Computed values

crystal  symmetry  functional  G [GPa]  E [GPa]
Ta3C2  R-3m, #166  r²SCAN  178  444
In4Y4O11  P1, #1  r²SCAN  59  155
In3Se4  P-3m1, #164  r²SCAN  11  29
Hg6Sb5Br7  Pa-3, #205  r²SCAN+rVV10  10  29
Cu2LaO4  C2/c, #15  r²SCAN+U  52  141
AgLi3Ge  Cmcm, #63  r²SCAN+rVV10  23  60
CuTbOS  P4/nmm, #129  r²SCAN  45  117
Cs2IrOCl5  Cmcm  r²SCAN  7  19
Cu3BiSe4  I-42m, #121  r²SCAN+rVV10  16  45
Na5WO4N  Cmc21  r²SCAN+rVV10  39  98
Al5Pd2Sr  Immm, #71  r²SCAN  48  121
LiSnAs  P63mc  r²SCAN+rVV10  15  39
Sc7As3Te6  C2/m, #12  r²SCAN+rVV10  38  93
Ho5Li3S8  R-3m, #166  r²SCAN  46  113
Cr2Sb2O11  R-3m, #166  r²SCAN+U  33  76
MgCu2GeTe4  I-42m, #121  r²SCAN+rVV10  21  56
CoGeSi  F-43m, #216  r²SCAN  58  156
Pb2Mg2Ba  P4/nmm, #129  r²SCAN  22  56
CuPd5P  P4/mmm, #123  r²SCAN  56  153
SbTeS3  P2_1/m, #11  r²SCAN+rVV10  17  43
ordered Mg0.75Cd0.25O  Pm-3m, #221  r²SCAN  96  240
cobalt ludwigite (Co3O5B)  -  r²SCAN+U  77  204
rocksalt scandium bismuthide  -  r²SCAN  36  92
TiNiSi-type NiMnGe  -  r²SCAN  52  137
NbTi2O6  P4_2/mnm, #136  r²SCAN  107  277
MgLu2Se4  Fd-3m, #227  r²SCAN+rVV10  22  60
MnFe5  Cmmm  r²SCAN  70  182
Hf2CsTe6  Immm, #71  r²SCAN+rVV10  21  53
Cu2NiTeO6  I212121  r²SCAN+U  66  174
Zr3Y4O12  P1, #1  r²SCAN  79  207
CdBa2Te3  Pnma, #62  r²SCAN+rVV10  17  45
Mn2Ho2C3  C2/m, #12  r²SCAN  79  200